Simulation summary

4H-SiC, substitutional Te impurity at the C site (Te_{C}), 4H polytype, quasicubic carbon site, +2 charge state, without phonon-electron scattering, orientational average | PBEsol (partly with r2SCAN force constants) + T-matrix and Boltzmann transport (remark: the same calculation in r2SCAN missed its lab check on dopants that give free carriers; the defect's scattering is probably a little low; from a small supercell, whose images affect the defect strongly) | n_defect for a 10% reduction in κ_L at room temperature: 1e+18 cm^-3 | n_defect for a 50% reduction in κ_L at room temperature: 3e+19 cm^-3